{"formula": "corundum (Al2O3)", "case": "H_i migration, path: the lowest for long-range travel, charge +1", "xc": "DFT (PBEsol)", "remark": "not checked against measurements", "migration barrier [eV]": 0.85, "migration volume (positive if pressure raises the barrier) [Å³]": 0.5, "slope of the migration barrier with tensile biaxial strain in the (001) plane [meV/%]": 12, "slope of the migration barrier with tensile strain under uniaxial stress along [100] (minimum over orientations) [meV/%]": -17, "slope of the migration barrier with tensile strain under uniaxial stress along [100] (maximum over orientations) [meV/%]": 47}
{"formula": "amorphous SiO2 with 4.1 OH per nm²", "case": "pentakis(dimethylamido)tantalum adsorbed, 1.45 nm² cell, gas at 10 Pa", "xc": "transition-state theory on HSE06-D3(BJ)//r2SCAN+rVV10", "remark": "not checked against measurements; one patch of a glass that a learned potential made; the slab has a lower form", "log10 of the equilibrium fractional coverage by the intact molecule, ignoring reactions (250 °C)": -4.0}
{"formula": "bare TiSi2 (001) substrate (C54 phase)", "case": "intact adsorbed CHF3, adsorption density 0.64 nm⁻²", "xc": "r2SCAN on r2SCAN+rVV10 geometries", "remark": "the thin slab distorts; the surface is metastable, as it has a lower form", "work function with the adsorbate [eV]": 3.69}
{"formula": "3C-SiC", "sg": "F-43m", "case": "interstitial arsenic", "xc": "r2SCAN with HSE06 band edges", "remark": "a lower state may be missing; the guest may have taken a host atom's site; such peaks were too low in GaN", "emission peak if radiative (hole capture at charge +1) [eV]": 0.86}
{"formula": "amorphous Ga2O3", "case": "O atom (bonded to 4 Ga; 3.50 Å from the defect) at an O vacancy (charge +2; the missing O was bonded to 3 Ga; nearest metals Ga at 2.2 Å, Ga at 2.3 Å, Ga at 2.7 Å, Ga at 3.3 Å and Ga at 3.8 Å)", "xc": "DFT (r2SCAN)", "remark": "such values missed their lab check; a learned potential made the glass", "quadrupole coupling C_Q of ¹⁷O [MHz]": 2.86, "field-gradient asymmetry η": 0.62}
{"formula": "monolayer NbOCl2 in the NbOI2 structure", "case": "at +2% strain along the metal-oxygen chain axis with the other axis held, relaxed from a polar start", "xc": "PBEsol with spin-orbit coupling", "remark": "not checked against measurements", "valence band maximum relative to the vacuum above (at S) [eV]": -5.893, "conduction band minimum relative to the vacuum above (at Y) [eV]": -4.955}
{"formula": "an adlayer of CHC on Al/Co-terminated CoAl(110)", "case": "0.91 nm² cell", "xc": "r2SCAN+rVV10//rev-vdW-DF2", "remark": "not checked against measurements; lies above a mixture of thinner and denser layers in rev-vdW-DF2; the slab's lower magnetic state isn't used", "mean formation energy per adsorbate (2.2 per nm², against CH4(g) and H2(g)) [eV]": 2.50, "mean formation energy per adsorbate (3.3 per nm², against CH4(g) and H2(g)) [eV]": 2.45}
{"formula": "gas-phase reaction HCl + Si(CH3)(OSiH3)3 → CH4 + SiCl(OSiH3)3", "case": "second reactant: a molecular model of a methyl; surface modeled: a low-k organosilicate", "xc": "transition-state theory with Eckart tunneling on PBE0-D3(BJ)//ωB97X-D3(BJ)", "remark": "not checked against measurements", "log10 of the rate constant in cm³ molecule⁻¹ s⁻¹ (100 °C, high-pressure limit)": -35.0, "log10 of the rate constant in cm³ molecule⁻¹ s⁻¹ (200 °C, high-pressure limit)": -30.5, "log10 of the rate constant in cm³ molecule⁻¹ s⁻¹ (300 °C, high-pressure limit)": -27.5, "log10 of the rate constant in cm³ molecule⁻¹ s⁻¹ (400 °C, high-pressure limit)": -25.4}
{"formula": "amorphous SiN:H containing 20 at.% hydrogen (modeled as Si44N62H26)", "case": "reaction Si-H + NH3 → Si-NH2 + H2 of one molecule with one Si-H bond, one bond (1.48 Å) selected as representative, nearest neighbors of the attacked Si: H 1.48 Å, N 1.71 Å, N 1.75 Å, N 1.75 Å, leaving H bonded to 1 Si", "xc": "r2SCAN+rVV10", "remark": "not checked against measurements; the glass is a bond-switching model", "energy of the molecule beside the bond before it reacts (relative to the free gas and the empty glass) [eV]": -0.12}
{"formula": "a-InGaZnO (In:Ga:Zn = 3:1:1)", "case": "42 In atoms, sample 1, generated by quenching, no defect introduced", "xc": "HSE06 on r2SCAN geometries", "remark": "such values missed their lab check, which had only other elements; a learned potential made the glass", "mean size of the quadrupole coupling C_Q of ¹¹⁵In (over all) [MHz]": 197, "mean size of the quadrupole coupling C_Q of ¹¹⁵In (over the 21 bonded to 5 O) [MHz]": 192, "mean size of the quadrupole coupling C_Q of ¹¹⁵In (over the 20 bonded to 6 O) [MHz]": 194}
{"formula": "ZnO", "case": "hafnium-on-zinc substitution, q = +2", "xc": "DFT (r2SCAN)", "Bader charge of O (mean over 4 atoms 2.0 Å from the defect's centre) [e]": -1.29, "Bader charge of O (one atom 3.0 Å from the defect's centre) [e]": -1.30, "Bader charge of Zn (mean over 9 atoms 3.3 Å from the defect's centre) [e]": 1.28, "Bader charge of Zn (one atom 3.4 Å from the defect's centre) [e]": 1.28}
{"formula": "elementary step CCHCHC* + * → CHCHC* + C* on Ir(211)", "xc": "optB88-vdW//rev-vdW-DF2", "remark": "not checked against measurements", "reaction energy (each species adsorbed separately) [eV]": -0.35}
{"formula": "gaseous GaCl2(OH)", "xc": "PBE0-D3(BJ)", "shortest Ga-Cl distance (centre to ligand) [Å]": 2.100, "longest Ga-Cl distance (centre to ligand) [Å]": 2.114, "Ga-O distance (centre to ligand) [Å]": 1.756, "intrinsic atomic orbital charge on the central Ga [e]": 1.00, "Bader charge on the central Ga [e]": 1.71}
{"formula": "the aqueous reaction H3PO4 + GeH2(GeH3)2 → P(O)(OH)2(OGeH2GeH3) + GeH4", "case": "undissociated molecules at 1 mol/L in pure water, no explicit solvent", "xc": "PBE0-D3(BJ)/SMD//B3LYP-D4", "remark": "checked against only a few measurements", "Gibbs energy of reaction at 25 °C [kJ/mol]": 5.5}
{"formula": "gas-phase reaction TaCl2(OiPr)3 → TaCl2(OiPr)2 + OiPr", "xc": "a collision-limit estimate on r2SCAN-D4//PBE0-D3(BJ)", "remark": "not checked against measurements", "log10 of an upper bound on the high-pressure rate constant in s⁻¹ (200 °C)": -25.3, "log10 of an upper bound on the high-pressure rate constant in s⁻¹ (300 °C)": -17.3, "log10 of an upper bound on the high-pressure rate constant in s⁻¹ (400 °C)": -11.6}
{"formula": "bare CoSi2(111), ending in a Si-Co-Si trilayer", "case": "surface Co atom (bonded to 7 Si, and to Si of the adsorbate; 0.5 Å below the adsorbate-free surface's top heavy atom) beside reacted SiH2Cl2 (split into ClH2Si (on Co and Si) and Cl (on Co and Si)), coverage 0.91 per nm²", "xc": "PBEsol ΔSCF on r2SCAN+rVV10 geometries", "remark": "its lab check passed, but had no case like this; its calibration, in a metal, may not carry over; other products may be lower", "core-level Co 2p3/2 binding energy (from the Fermi level, calibrated to one measured line) [eV]": 778.89}
{"formula": "the aqueous cleavage of the Si-Si bond of Si(SiH3)(OH)2-SiH3 (a cluster model of silicon) by HF with HCl", "case": "3 further explicit waters, etchant at 1 mol/L, its parts already together, associative path", "xc": "LC-ωPBE-D3(BJ)/SMD//B3LYP-D4", "remark": "this method missed its lab check", "Gibbs energy of the reactant complex relative to the separated reactants (25 °C) [kJ/mol]": 20.1, "Gibbs energy of the first transition state relative to the separated reactants (Si-F forms and H transfer, 25 °C) [kJ/mol]": 72.5, "Gibbs energy of the intermediate relative to the separated reactants (adduct, 25 °C) [kJ/mol]": 72.2, "Gibbs energy of the second transition state relative to the separated reactants (Si-Si breaks and 2 H transfers, 25 °C) [kJ/mol]": 107.9, "Gibbs energy of the product complex relative to the separated reactants (25 °C) [kJ/mol]": -96.9}
{"formula": "amorphous InGaZnO4", "case": "O atom (of a hydroxyl; neighbours Zn at 1.91 Å (which has 4 O), Ga at 2.13 Å (5 O), In at 2.31 Å (6 O); H at 0.979 Å; 0.98 Å from the defect) at interstitial H (charge +1; as a hydroxyl; nearest metals Zn at 2.2 Å, In at 2.5 Å, In at 2.6 Å, Ga at 2.6 Å and In at 2.7 Å)", "xc": "DFT (r2SCAN)", "remark": "not checked against measurements; a learned potential made the glass; without the cell's charged background, about 0.2 eV higher per unit of positive charge; with the core hole its sign may differ", "initial-state O 1s binding-energy shift (relative to its element's mean in the defect-free film) [eV]": 1.25, "initial-state O 1s binding-energy shift (relative to the same atom without the defect) [eV]": 1.98}
{"formula": "polar Pca2₁ ZrO2 with cation-site fractions of 6.25% Y and 6.25% Ta", "case": "(001) layer biaxially strained by +2%, one Zr28Y2Ta2O64 quasirandom cell, no configurational averaging", "xc": "DFT (PBEsol)", "remark": "not checked against measurements", "mean static permittivity (at fixed strain)": 29.7, "static permittivity normal to the film (at fixed strain)": 30.2, "mean optical permittivity": 5.49, "static permittivity along the long axis a (at fixed strain)": 24.2, "static permittivity along b (at fixed strain)": 34.7, "static permittivity along the polar axis c (at fixed strain)": 30.2}
{"formula": "Mn substituting for Al at the Σ3 (112)[1-10] symmetric tilt grain boundary in CsCl-type NiAl", "case": "4.98 solute atoms per nm²", "xc": "PBEsol + Landauer transport", "remark": "the same calculation in r2SCAN missed its lab check on pure metals' clean boundaries; what a magnetic solute adds depends strongly on the functional; may not be converged", "specific resistance added to the clean boundary's [fΩ m²]": 0.25, "specific resistance [fΩ m²]": 0.531, "mean electron reflection probability [%]": 35.8, "Landauer conductance per area [×10¹⁵ S/m²]": 0.6743}
{"formula": "Si–O bond-breaking reaction in NH3-assisted aqueous hydrolysis of a low-k organosilicate, modeled by the Si(CH3)3-OSiH3 cluster", "case": "direct reaction in 1 M etchant without forming an adduct, 3 extra explicit solvent waters", "xc": "LC-ωPBE-D3(BJ)/SMD//B3LYP-D4", "remark": "this method missed its lab check", "Gibbs energy of the reactant complex relative to the separated reactants (25 °C) [kJ/mol]": 28.0, "Gibbs energy of the transition state relative to the separated reactants (Si-O forms, Si-O breaks and H transfer, 25 °C) [kJ/mol]": 93.9, "Gibbs energy of the product complex relative to the separated reactants (25 °C) [kJ/mol]": 32.2}
{"formula": "polar tetragonal (P4mm) PbTiO3(001) slab between the (001) faces of two short-circuited platinum electrodes", "case": "17 cation planes thick, ending in PbO, fcc Pt strained to fit the film, single domain, with Ba in place of all the outermost cations at its top interface, polarized away from the top interface", "xc": "LDA on r2SCAN+rVV10 geometries", "remark": "the same calculation in HSE06 missed its lab check; an interface reacted", "electron barrier (interface that the polarization points away from) [eV]": 1.21, "electron barrier (interface that the polarization points toward) [eV]": 0.69, "hole barrier (interface that the polarization points away from) [eV]": 0.42, "hole barrier (interface that the polarization points toward) [eV]": 0.94}
{"formula": "isolated He⁰–Bi⁰ atom pair", "case": "lowest state found, E(AB) − E(A) − E(B)", "xc": "scalar-relativistic LDA", "remark": "not checked against measurements", "interaction energy (0.1 Å apart) [eV]": 10043.7, "interaction energy (0.125 Å apart) [eV]": 6829.2, "interaction energy (0.15 Å apart) [eV]": 4852.7, "interaction energy (0.2 Å apart) [eV]": 2709.1, "interaction energy (0.25 Å apart) [eV]": 1685.2, "interaction energy (0.3 Å apart) [eV]": 1123.1}
{"formula": "a-InGaZnO (In:Ga:Zn = 10:1:1)", "case": "O atom (neighbours In at 2.15 Å (which has 3 O), In at 2.17 Å (5 O), In at 2.19 Å (5 O), In at 2.37 Å (6 O); 2.45 Å from the defect) at an O vacancy (charge 0; the missing O was bonded to 3 In; nearest metals In at 1.5 Å, In at 1.9 Å, In at 2.6 Å, In at 3.0 Å and In at 3.5 Å)", "xc": "DFT (r2SCAN)", "remark": "not checked against measurements; a learned potential made the glass; with the core hole its sign may differ", "initial-state O 1s binding-energy shift (relative to its element's mean in the defect-free film) [eV]": 0.40, "initial-state O 1s binding-energy shift (relative to the same atom without the defect) [eV]": 0.41}